Simulation summary

With GAM, we obtain for beta-tungsten monoboride an average DOS within approximately ±0.4 eV of the Fermi level of 0.385 states/eV per atom.
Calculations on Ti6BSb2 (space group P-62m) with DFT-PBEsol yield an average DOS within approximately ±0.4 eV of the Fermi level of 0.687 states/eV per atom.
Calculations on BiSnTi4N2 (space group #187) with r2SCAN+rVV10 yield an average DOS within approximately ±0.4 eV of the Fermi level of 0.560 states/eV per atom.
With DFT-r2SCAN, we obtain for Bi substituting for Ta in Ta2Co (space group I4/mcm) (1 in 16) an average DOS within approximately ±0.4 eV of the Fermi level of 0.888 states/eV per atom.
With SG4, we obtain for Cd at the Al position (site 3 of 3) in Al5Ag4Ca2 (space group #69) (1 of 15 replaced) an average DOS within approximately ±0.4 eV of the Fermi level of 0.325 states/eV per atom.
Calculations on ZnLaSi (space group #119) with DFT-PBEsol yield an average DOS within approximately ±0.4 eV of the Fermi level of 0.550 states/eV per atom.
With DFT-r2SCAN, we obtain for a neutral Pt-site vacancy (3-fold site) in platinum sesquisulfide (space group #166) (periodic cell with 40 atoms) an average DOS within approximately ±0.4 eV of the Fermi level of 0.233 states/eV per atom.
Calculations on PtMoTiTa (space group #139) with r2SCAN+SOC yield an average DOS within approximately ±0.4 eV of the Fermi level of 0.665 states/eV per atom.
With DFT-r2SCAN, we obtain for a neutral B-on-S antisite in Nb4B2SnS (space group #187) (periodic cell with 32 atoms) (remark: doubtful: the average over energy may be far from the value at the Fermi level itself, and can even change the other way) an average DOS within approximately ±0.4 eV of the Fermi level of 0.386 states/eV per atom.
With DFT-PBEsol, we obtain for PtS2 (space group Pnnm) an average DOS within approximately ±0.4 eV of the Fermi level of 0.490 states/eV per atom.
Calculations on Al4Ir8WMo2Nb (space group #139) with r2SCAN-L yield an average DOS within approximately ±0.4 eV of the Fermi level of 0.355 states/eV per atom.
With HISS, we obtain for a neutral Zn-on-Sb antisite (site 2 of 3) in ZnY2Sb4 (space group #115) (periodic cell with 28 atoms) an average DOS within approximately ±0.4 eV of the Fermi level of 0.221 states/eV per atom.
Calculations on Ga substituting for Si (6-fold site) in Pt2Si3 (space group P63/mmc) (1 in 24) with DFT-r2SCAN yield an average DOS within approximately ±0.4 eV of the Fermi level of 0.263 states/eV per atom.
With rMS-RPBEl, we obtain for a neutral La-on-Ba antisite in Ba2LaFe3O9 (space group P-3m1) (45-atom cell) an average DOS within approximately ±0.4 eV of the Fermi level of 0.293 states/eV per atom, a spin polarisation in the vicinity of the Fermi level of -28.44 %, a net magnetic moment of the simulation cell (spin only) of 34.97 Bohr magnetons and a maximum local spin moment of 3.438 Bohr magnetons.
With DFT (LDA), we obtain for yuanjiangite (SnAu) an average DOS within approximately ±0.4 eV of the Fermi level of 0.332 states/eV per atom.
Calculations on In substituting for Au in Nb3Au (space group Pm-3n) (1 in 8) with DFT-r2SCAN yield an average DOS within approximately ±0.4 eV of the Fermi level of 1.119 states/eV per atom.